one-shot HSE06 on r²SCAN+rVV10 orbitals and geometries run on unsupported 16-cation-layer (110) slab cleaved from ferroelectric o-HfO₂ (Pca21), polar axis ∥ c, adsorbate-free (remark: not checked against measurements; the k-mesh can miss a band edge) finished: electron affinity (from the bulk band edge, mean of both faces) = 0.72 eV
one-shot HSE06 on r²SCAN+rVV10 orbitals and geometries run on freestanding (1̄11)-oriented monoclinic Hf₀.₅Zr₀.₅O₂ (P21/c) thin film with a thickness of 5 cation layers, ordering: alternating Hf/Zr planes, surface substitution: O → 2 F, substitutions per face per cell: 4, cell area: 44 Å² (remark: not checked against measurements; the k-mesh can miss a band edge) finished: electron affinity (from the bulk band edge, face with the higher vacuum level) = 5.20 eV, electron affinity (from the bulk band edge, face with the lower vacuum level) = 5.15 eV
one-shot HSE06 on r²SCAN+rVV10 orbitals and geometries run on a free-standing (100) film of 6 cation layers cut from antipolar orthorhombic (Pbca) ZrO2, indexed on a 10.1 × 5.3 × 5.1 Å cell, with 2 × (O added as a peroxide) on each face per 27 Å² cell (remark: not checked against measurements; the k-mesh can miss a band edge) finished: electron affinity (from the bulk band edge, mean of both faces) = 4.62 eV